According to Boltzmann equation in the hybrid HSE06, ZnAl10O16 (space group R3m) has a wave-like tunneling fraction of κL at room temperature from the Boltzmann transport equation with HSE06 of 6.55 %, a max/min LTC anisotropy at room temperature (DFT-HSE06 + BTE) of 1.01, a lattice thermal conductivity along the least conductive direction at room temperature (BTE, HSE06) of 21.46 W/m·K, an average phonon linewidth as a percentage of frequency at room temperature from a BTE calculation at the HSE06 level of 0.81 %, an orientationally averaged κph at room temperature from the BTE with HSE06 force constants of 21.59 W/m·K and a directionally averaged HSE06 κL at room temperature with 20 nm grains of 5.3 W/m·K. At the Boltzmann equation in the hybrid HSE06 level, In2HfO5 (space group Pnma) shows a wave-like tunneling fraction of κL at room temperature from the Boltzmann transport equation with HSE06 of 27.73 %, a max/min LTC anisotropy at room temperature (DFT-HSE06 + BTE) of 1.41, a smallest eigenvalue of the HSE06 κl tensor at room temperature of 2.10 W/m·K, an average phonon linewidth as a percentage of frequency at room temperature from a BTE calculation at the HSE06 level of 6.06 % and an orientationally averaged κph at room temperature from the BTE with HSE06 force constants of 2.55 W/m·K. According to Boltzmann equation in the hybrid HSE06, β′-molybdenum trioxide has a wave-like tunneling fraction of κL at room temperature from the Boltzmann transport equation with HSE06 of 21.80 %, a max/min LTC anisotropy at room temperature (DFT-HSE06 + BTE) of 2.44, a lattice thermal conductivity along the least conductive direction at room temperature (BTE, HSE06) of 3.08 W/m·K, an average phonon linewidth as a percentage of frequency at room temperature from a BTE calculation at the HSE06 level of 3.57 % and an average lattice thermal conductivity at room temperature (HSE06) of 4.7 W/m·K. At the Boltzmann equation in the hybrid HSE06 level, beta-Ga2O3 (space group C2/m) shows a wave-like tunneling fraction of κL at room temperature from the Boltzmann transport equation with HSE06 of 2.00 %, a max/min LTC anisotropy at room temperature (DFT-HSE06 + BTE) of 1.65, a smallest eigenvalue of the HSE06 κl tensor at room temperature of 12.6 W/m·K, an average phonon linewidth as a percentage of frequency at room temperature from a BTE calculation at the HSE06 level of 1.40 % and an orientationally averaged κph at room temperature from the BTE with HSE06 force constants of 16.35 W/m·K. In experiments on it, the thermal conductivity is 21 W/(m K) (β). At the Boltzmann equation in the hybrid HSE06 level, SrV2O5 (space group Pmmn) shows a wave-like tunneling fraction of κL at room temperature from the Boltzmann transport equation with HSE06 of 4.17 % and an average phonon linewidth as a percentage of frequency at room temperature from a BTE calculation at the HSE06 level of 1.67 %. At the Boltzmann equation in the hybrid HSE06 level, KGa3Al2SnP6 (space group P3m1) shows a wave-like tunneling fraction of κL at room temperature from the Boltzmann transport equation with HSE06 of 0.75 %, a κL,max/κL,min (HSE06, 300 K) of 7.3, a smallest eigenvalue of the HSE06 κl tensor at room temperature of 2.45 W/m·K, a mean relative phonon linewidth at room temperature (HSE06) of 0.6 % and an orientationally averaged κph at room temperature from the BTE with HSE06 force constants of 12.74 W/m·K. According to Boltzmann equation in the hybrid HSE06, AlRhO3 (space group R-3) has a wave-like tunneling fraction of κL at room temperature from the Boltzmann transport equation with HSE06 of 0.84 %, a max/min LTC anisotropy at room temperature (DFT-HSE06 + BTE) of 1.07, a lattice thermal conductivity along the least conductive direction at room temperature (BTE, HSE06) of 30.63 W/m·K, an average phonon linewidth as a percentage of frequency at room temperature from a BTE calculation at the HSE06 level of 0.68 % and an average lattice thermal conductivity at room temperature (HSE06) of 32.1 W/m·K. At the Boltzmann equation in the hybrid HSE06 level, Y2O2S (yttrium oxysulfide) (space group P6_3/mmc) shows a wave-like tunneling fraction of κL at room temperature from the Boltzmann transport equation with HSE06 of 1.16 %, a max/min LTC anisotropy at room temperature (DFT-HSE06 + BTE) of 1.50, a lattice thermal conductivity along the least conductive direction at room temperature (BTE, HSE06) of 11.00 W/m·K, an average phonon linewidth as a percentage of frequency at room temperature from a BTE calculation at the HSE06 level of 1.08 % and an average lattice thermal conductivity at room temperature (HSE06) of 14.6 W/m·K. According to Boltzmann equation in the hybrid HSE06, Co4Cr2O9 (space group P321) has a wave-like tunneling fraction of κL at room temperature from the Boltzmann transport equation with HSE06 of 1.16 % and an average phonon linewidth as a percentage of frequency at room temperature from a BTE calculation at the HSE06 level of 0.35 %. At the Boltzmann equation in the hybrid HSE06 level, ruarsite (RuAsS) (space group P2_1/c) shows a wave-like tunneling fraction of κL at room temperature from the Boltzmann transport equation with HSE06 of 0.29 %, a max/min LTC anisotropy at room temperature (DFT-HSE06 + BTE) of 1.24, a lattice thermal conductivity along the least conductive direction at room temperature (BTE, HSE06) of 39.03 W/m·K, an average phonon linewidth as a percentage of frequency at room temperature from a BTE calculation at the HSE06 level of 0.24 % and an average lattice thermal conductivity at room temperature (HSE06) of 43.0 W/m·K. At the Boltzmann equation in the hybrid HSE06 level, CuGa2AsSe2 (space group I-4m2) shows a wave-like tunneling fraction of κL at room temperature from the Boltzmann transport equation with HSE06 of 1.09 %, a max/min LTC anisotropy at room temperature (DFT-HSE06 + BTE) of 1.56, a lattice thermal conductivity along the least conductive direction at room temperature (BTE, HSE06) of 6.28 W/m·K, a mean relative phonon linewidth at room temperature (HSE06) of 1.5 % and an orientationally averaged κph at room temperature from the BTE with HSE06 force constants of 8.61 W/m·K. At the Boltzmann equation in the hybrid HSE06 level, Pt2GeP2S (space group Pca21) shows a wave-like tunneling fraction of κL at room temperature from the Boltzmann transport equation with HSE06 of 0.23 %, a max/min LTC anisotropy at room temperature (DFT-HSE06 + BTE) of 1.27, a lattice thermal conductivity along the least conductive direction at room temperature (BTE, HSE06) of 32.32 W/m·K, an average phonon linewidth as a percentage of frequency at room temperature from a BTE calculation at the HSE06 level of 0.17 % and an average lattice thermal conductivity at room temperature (HSE06) of 37.1 W/m·K. At the Boltzmann equation in the hybrid HSE06 level, LiAlGeSi6As2 (space group P2_1/m) shows a wave-like tunneling fraction of κL at room temperature from the Boltzmann transport equation with HSE06 of 1.83 %, a κL,max/κL,min (HSE06, 300 K) of 7.7, a smallest eigenvalue of the HSE06 κl tensor at room temperature of 2.38 W/m·K, a mean relative phonon linewidth at room temperature (HSE06) of 1.6 % and an orientationally averaged κph at room temperature from the BTE with HSE06 force constants of 11.62 W/m·K. According to Boltzmann equation in the hybrid HSE06, Zn2HfTiN4 (space group Pmn21) has a wave-like tunneling fraction of κL at room temperature from the Boltzmann transport equation with HSE06 of 0.88 %, a max/min LTC anisotropy at room temperature (DFT-HSE06 + BTE) of 1.18, a smallest eigenvalue of the HSE06 κl tensor at room temperature of 18.5 W/m·K, an average phonon linewidth as a percentage of frequency at room temperature from a BTE calculation at the HSE06 level of 1.13 % and an orientationally averaged κph at room temperature from the BTE with HSE06 force constants of 19.68 W/m·K. At the Boltzmann equation in the hybrid HSE06 level, 6H-gallium phosphide shows a wave-like tunneling fraction of κL at room temperature from the Boltzmann transport equation with HSE06 of 0.22 %, a max/min LTC anisotropy at room temperature (DFT-HSE06 + BTE) of 1.35, a lattice thermal conductivity along the least conductive direction at room temperature (BTE, HSE06) of 73.62 W/m·K, an average phonon linewidth as a percentage of frequency at room temperature from a BTE calculation at the HSE06 level of 0.53 % and an average lattice thermal conductivity at room temperature (HSE06) of 90.8 W/m·K. Measurements on GaP (F-43m) find a thermal conductivity of 110 W/(m K) (300 K). According to Boltzmann equation in the hybrid HSE06, CrVO4-type indium phosphate has a wave-like tunneling fraction of κL at room temperature from the Boltzmann transport equation with HSE06 of 2.35 %, a max/min LTC anisotropy at room temperature (DFT-HSE06 + BTE) of 1.57, a lattice thermal conductivity along the least conductive direction at room temperature (BTE, HSE06) of 7.42 W/m·K, a mean relative phonon linewidth at room temperature (HSE06) of 1.8 % and an orientationally averaged κph at room temperature from the BTE with HSE06 force constants of 9.01 W/m·K.